{"formula": "Na₅CoSO₂", "sg": "#123", "case": "-0.5% biaxial strain in the (001) plane", "xc": "MACE-MPA-0 (machine-learned potential)", "remark": "without LO-TO splitting", "highest-frequency Γ mode without LO–TO splitting [cm^-1]": 654}
{"formula": "GeSb2S4", "case": "sheet", "xc": "PBE", "remark": "without LO-TO splitting", "highest-frequency Γ mode without LO–TO splitting [cm^-1]": 283}